formula, case, theory, remark, shortest F-Ti bond length between adsorbate and surface [Å], "largest C-F bond length change, adsorbed minus free molecule [Å]", "largest C-H bond length change, adsorbed minus free molecule [Å]"
CH3F adsorbate on a clean TiN(100) substrate, "coverage 0.86 per nm², intact", r2SCAN+rVV10, the program warned about an electronic state, 2.33, 0.025, -0.003